Calculated properties

When the first transition state in the aqueous cleavage of the Ti-N bond of TiF3-NH2 (a cluster model of the oxidised surface of a nitride of Ti) by HF with H3O⁺ (3 further explicit waters, etchant at 1 mol/L, its parts already together, a path on which the metal first binds the new group; at this point: Ti-F forms and H transfer) is calculated with ωB97M-V/SMD//B3LYP-D4, the Wiberg bond index of the Ti–N bond to the leaving group is 0.41, the IAO partial charge of the central Ti is 1.62 e, the partial charge on the leaving nitrogen from intrinsic atomic orbital analysis is -0.78 e and the Ti-F Wiberg bond order (forming bond) is 0.05.

When the first transition state in the aqueous cleavage of the Ti-N bond of Ti(OOH)(OH)2-NHTi(OH)3 (a cluster model of titanium nitride in peroxide) by HF2⁻ (3 further explicit waters, etchant at 1 mol/L, a path on which the metal first binds the new group; at this point: Ti-F forms and H transfer) is calculated with ωB97M-V/SMD//B3LYP-D4, the Wiberg bond index of the Ti–N bond to the leaving group is 0.55, the IAO partial charge of the central Ti is 1.48 e, the partial charge on the leaving nitrogen from intrinsic atomic orbital analysis is -0.95 e and the Ti-F Wiberg bond order (forming bond) is 0.05.

We ran ωB97M-V/SMD//B3LYP-D4 on the first intermediate in the aqueous cleavage of the Ti-N bond of Ti(OH)3-NHTi(OH)3 (a cluster model of the oxidised surface of a nitride of Ti) by HF2⁻ (3 further explicit waters, etchant at 1 mol/L, a path on which the metal first binds the new group; at this point: with the bond whole and a new group other than water on the metal) and found that its Wiberg bond index of the Ti–N bond to the leaving group is 0.47, its IAO partial charge of the central Ti is 1.44 e, its partial charge on the leaving nitrogen from intrinsic atomic orbital analysis is -0.97 e and its Wiberg bond order of the new Ti–F bond is 0.60.

When the second intermediate in the aqueous cleavage of the Ti-N bond of Ti(OH)3-NH2 (a cluster model of the oxidised surface of a nitride of Ti) by HCl (3 further explicit waters, etchant at 1 mol/L, its parts already together, a path on which the metal first binds the new group; at this point: with the bond whole and a new group other than water on the metal) is calculated with ωB97M-V/SMD//B3LYP-D4, the Wiberg bond index of the Ti–N bond to the leaving group is 0.39, the IAO partial charge of the central Ti is 1.31 e, the partial charge on the leaving nitrogen from intrinsic atomic orbital analysis is -0.78 e and the Wiberg bond order of the new Ti–Cl bond is 0.53.